{"formula": "magnesium beryllium tin phosphide (MgBeSn₂P₄)", "sg": "I-4, tetragonal", "case": "vacancy on the Sn sublattice, Wyckoff 2d, x = 0, y = 0.5, z = 0.75, most favourable chemical potentials for this defect", "xc": "r²SCAN with HSE06 band edges", "remark": "further charges may be stable", "energy of formation for net charge +3 with the electron chemical potential at the VBM [eV]": 2.11, "energy of formation for net charge +2 with the electron chemical potential at the VBM [eV]": 1.53, "energy of formation for net charge +1 with the electron chemical potential at the VBM [eV]": 1.68, "energy of formation for net charge 0 with the electron chemical potential at the VBM [eV]": 1.91, "energy of formation for net charge -2 with the electron chemical potential at the VBM [eV]": 6.04, "energy of formation for net charge -3 with the electron chemical potential at the VBM [eV]": 8.05}